[hybrid DFT (HSE06)] BeCd4SeS4 (P1) (remark: doubtful: it includes the strain energy of another functional's geometry): excess enthalpy over a mechanical mixture of I-4 BeCd4Se5 and I-4 BeCd4S5 = 2.479 meV per atom